First-principles data

Task: estimate the HSE06@PBE result for the NaMgSb(101) surface in P4/nmm (11.8 Å thick film).
Answer: ionization energy 5.00 eV

Task: estimate the r2SCAN result for the (110) surface of TaNi2Al in Fm-3m (8.4 Å film).
Answer: work function 4.51 eV

Q: What does EAM (force field) give for Al9NiPt5 in R3?
A: The highest zone-centre vibration of the computed cell is 346.7 cm⁻¹ and the energy of mixing from Al3Ni2 and Al3Pt2 in the P-3m1 structure is -3.654 meV/atom.

Task: estimate the HSE06 result for a neutral Zr vacancy (site 1 of 2) in Zr3Ni4Bi2Sb2 in Fmm2 (33-atom cell, from the pure elements) (remark: doubtful: it includes the strain energy of another functional's geometry).
Answer: formation energy 4.59 eV

Q: What does rev-vdW-DF2 give for the CaAg3In(100) surface in I4mm (6.2 Å thick film) (remark: doubtful: it includes the strain energy of another functional's geometry)?
A: The surface energy is 0.89 J/m².

Task: estimate the mBEEF result for the (010) surface of NbCo in Pnma (4.0 Å film) (remark: doubtful: it includes the strain energy of another functional's geometry).
Answer: surface energy 2.44 J/m²

Task: estimate the PBEsol result for the Sr3AgIn(001) surface in Cmcm (5.6 Å thick film).
Answer: surface energy 0.51 J/m²

Q: What does r2SCAN-L give for Y5Co2Si in Fmmm?
A: The density of states within about 0.4 eV of the Fermi level is 0.982 states/eV per atom.

Task: estimate the TPSS result for an Au_{Sn} center in cotunnite-type tin(II) chloride (1 out of 8).
Answer: net spin moment of the cell 1 μB and largest spin moment on one atom 0.424 μB

Task: estimate the PBEsol result for the NbCoAs(010) surface in Pnma (5.6 Å thick film).
Answer: surface energy 2.37 J/m²

Q: What does LAK give for ZrRhGa in Amm2?
A: The density of states within about 0.4 eV of the Fermi level is 0.606 states/eV per atom.

Task: estimate the PBEsol result for a Zr_{Ir}^0 center (site 1 of 2) in ZrTaIr6 in P4/mmm (32-atom simulation cell, with respect to the elemental phases).
Answer: formation energy 1.09 eV